Computed values

Task: estimate the rev-vdW-DF2 result for acac ligand detachment from Ru(acac)3* to give Ru(acac)2* + acac* on Ru(0001) with O preadsorbed at 5.0 × 10¹⁴ atoms/cm² (1.59 nm² cell, acac: acetylacetonate) (remark: the barrier may be far too high, as the path may not begin at the reactant's lowest pose; DFT didn't follow the whole path).
Answer: stretched Ru-O bond length in the TS geometry (bond breaking) 2.11 Å, transition-state imaginary-mode wavenumber with immobile slab atoms, sign dropped 17 cm^-1, net Bader charge on the adsorbate in the activated complex -0.95 e and zero-point energy contribution to the forward activation barrier 0.05 eV